| Crystal | Theory | C–H distance in the transition state, breaking bond [Å] | H-O separation at the saddle point for the nascent bond [Å] | Absolute value of the transition-state imaginary frequency, frozen slab [cm-1] | Total net Bader charge of the adsorbed species in the TS geometry [e] | Zero-point energy correction to the forward activation energy [eV] |
|---|---|---|---|---|---|---|
| CCHCHCHC + O → CCHCHCC + OH reaction with all species adsorbed on Ru(10$\bar{1}$5) | rev-vdW-DF2 | 1.55 | 1.22 | 1697 | -1.87 | -0.16 |